{"formula": "Sn2TaNb3Ge4Sb2", "sg": "I4mm", "xc": "DFT (PBEsol)", "density [g/cc]": 9.119, "average nearest-neighbor distance [Å]": 2.734, "lattice constant a [Å]": 5.208, "cell length c [Å]": 16.53, "avg. NN distance at the Sn site (17 neighbors) [Å]": 3.335}